{"compound": "Al2Cu", "space_group": "I4/mcm", "system": "randomly placed Mg atoms on Al sites, 4% of Al sites, equivalent to 2.9 per 100 total lattice sites, no thermal vibrations, isotropic average", "method": "r²SCAN + Kubo-Greenwood on PBEsol geometries", "residual resistivity [μΩ cm]": 7.0, "residual resistivity per defect concentration [μΩ cm per % of sites]": 2.4}
{"compound": "Mo", "space_group": "Im-3m", "system": "randomly placed Mg atoms on Mo sites, 3.0 defects per 100 lattice sites, static lattice, directionally averaged", "method": "LDA + Kubo-Greenwood on PBEsol geometries", "residual resistivity [μΩ cm]": 16.3, "residual resistivity per defect concentration [μΩ cm per % of sites]": 5.4}
{"compound": "Cu", "space_group": "Fm-3m", "system": "randomly placed Co atoms on Cu sites, c = 12.0/100 per lattice site, FM starting guess, static ions, averaged over current directions, 1/ρ = 1/ρ_↑ + 1/ρ_↓", "method": "PBEsol + Kubo-Greenwood", "remark": "spin mixing could raise it severalfold; functionals differ widely on it; from only two cells", "residual resistivity [μΩ cm]": 7.3, "residual resistivity per defect concentration [μΩ cm per % of sites]": 0.61}
{"compound": "VSi2", "space_group": "P6_222", "system": "randomly placed interstitial O atoms, c = 3.2/100 per lattice site, FM starting guess, static ions, averaged over current directions, 1/ρ = 1/ρ_↑ + 1/ρ_↓", "method": "r²SCAN + Kubo-Greenwood on PBEsol geometries", "remark": "not checked against measurements; spin mixing could raise it; the host has few or slow carriers, so it may be off severalfold; the interstitials may not be on their most stable site; another site could change it twofold or more; this functional tends to overestimate metals' moments", "residual resistivity [μΩ cm]": 153, "residual resistivity per defect concentration [μΩ cm per % of sites]": 48}
{"compound": "Al", "space_group": "Fm-3m", "system": "randomly placed I atoms on Al sites, 5.8 per 100 lattice sites, atoms at rest, averaged over directions", "method": "PBEsol + Kubo-Greenwood", "remark": "the lattice partly rebuilt itself on relaxing; a cell changed shape, which a film might not allow", "residual resistivity [μΩ cm]": 27.7, "residual resistivity per defect concentration [μΩ cm per % of sites]": 4.8}
{"compound": "amorphous W60B15N25", "system": "melt-quenched, atoms at rest", "method": "LDA + Kubo-Greenwood on PBEsol geometries", "remark": "the same calculation in r2SCAN missed its lab check on glasses; some light atoms bonded to each other; a learned potential made the glass", "residual resistivity [μΩ cm]": 175}
{"compound": "NiSi", "space_group": "Pnma", "system": "randomly placed Ir atoms on Ni sites, 6% of Ni sites, equivalent to 3.1 per 100 total lattice sites, no thermal vibrations, isotropic average", "method": "r²SCAN + Kubo-Greenwood on PBEsol geometries", "remark": "over 15% unsure, as the sampled cells differ", "residual resistivity [μΩ cm]": 16.6, "residual resistivity per defect concentration [μΩ cm per % of sites]": 5.3}
{"compound": "AlNi", "space_group": "Pm-3m", "system": "randomly placed Rh atoms on Ni sites, 6% of Ni sites, equivalent to 2.8 per 100 total lattice sites, no thermal vibrations, isotropic average", "method": "r²SCAN + Kubo-Greenwood on PBEsol geometries", "residual resistivity [μΩ cm]": 6.7, "residual resistivity per defect concentration [μΩ cm per % of sites]": 2.4}
{"compound": "CoSi2", "space_group": "Fm-3m", "system": "randomly placed Co atoms on Si sites, 2.9 per 100 lattice sites, or 4% of the Si sites, begun with parallel moments, atoms at rest, averaged over directions, two spin channels in parallel", "method": "r²SCAN + Kubo-Greenwood on PBEsol geometries", "remark": "spin mixing could raise it; this functional tends to overestimate metals' moments", "residual resistivity [μΩ cm]": 57.9, "residual resistivity per defect concentration [μΩ cm per % of sites]": 20}
{"compound": "IrAl", "space_group": "Pm-3m", "system": "randomly placed interstitial N atoms, 11.8 per 100 lattice sites, begun on the site that a learned potential chose, atoms at rest, averaged over directions", "method": "PBEsol + Kubo-Greenwood", "remark": "not checked against measurements; spin-orbit coupling, which is left out, would probably raise it; the interstitials may not be on their most stable site; another site could change it twofold or more; many interstitials left their starting site", "residual resistivity [μΩ cm]": 194, "residual resistivity per defect concentration [μΩ cm per % of sites]": 16}
{"compound": "TiSi2", "space_group": "Fddd", "system": "randomly placed Ru atoms on Ti sites, 36% of Ti sites, equivalent to 11.9 per 100 total lattice sites, no thermal vibrations, isotropic average", "method": "PBEsol + Kubo-Greenwood", "remark": "the true value may be far higher, owing to localization", "residual resistivity [μΩ cm]": 330, "residual resistivity per defect concentration [μΩ cm per % of sites]": 28}
{"compound": "amorphous Ru54Al36N10 (a-Ru54Al36N10)", "system": "quenched from the liquid, stationary atoms", "method": "r²SCAN + Kubo-Greenwood on PBEsol geometries", "remark": "this method missed its lab check on glasses; a learned potential made the glass", "residual resistivity [μΩ cm]": 206}
{"compound": "W", "space_group": "Im-3m", "system": "randomly placed Ni atoms on W sites, 3.0 per 100 lattice sites, atoms at rest, averaged over directions", "method": "PBEsol + Kubo-Greenwood", "residual resistivity [μΩ cm]": 20.8, "residual resistivity per defect concentration [μΩ cm per % of sites]": 6.9}
{"compound": "Ir", "space_group": "Fm-3m", "system": "randomly placed I atoms on Ir sites, 2.9 defects per 100 lattice sites, static lattice, directionally averaged", "method": "PBEsol + Kubo-Greenwood", "residual resistivity [μΩ cm]": 15.7, "residual resistivity per defect concentration [μΩ cm per % of sites]": 5.4}
{"compound": "TiSi", "space_group": "Pnma", "system": "randomly placed Si vacancies, 3.1 per 100 lattice sites, i.e. 6% of the Si sublattice, ferromagnetic initialization, static lattice, directionally averaged, two-current model", "method": "LDA + Kubo-Greenwood on PBEsol geometries", "remark": "spin mixing could raise it; may be somewhat high, as the method gives the perfect crystal a resistivity too; the host has few or slow carriers, so it may be off severalfold; relaxed without spin", "residual resistivity [μΩ cm]": 141, "residual resistivity per defect concentration [μΩ cm per % of sites]": 45}